{"formula": "SnTiS₄", "sg": "P3̄m1", "case": "neutral vacant S site (site 4 of 4), 36-atom supercell, referenced to the pure elements", "xc": "r²SCAN", "remark": "doubtful: it includes the strain energy of another functional's geometry", "defect formation enthalpy ΔHf [eV]": 1.7}
{"formula": "GaAl₂PAs₂(0 1 0) surface", "sg": "Imm2", "case": "5.9-Å-thick slab", "xc": "GGA-PBEsol", "conduction band minimum below the vacuum level [eV]": 5.0}